First-principles data

molybdenum thermal ALD on Mo(110), precursor MoI4, second reactant HI, third reactant H2, doses: 10 Pa for 2 s then 100 Pa for 10 s then 100 Pa for 10 s, with 5 s purges by a mean-field microkinetic model on optB88-vdW//rev-vdW-DF2 (worse than guessing on published processes) (remark: this model missed its lab check; no growth of Mo; that may be false, as this functional puts deposition too far uphill) → net Mo GPC at 200 °C 0.0074 atoms/nm²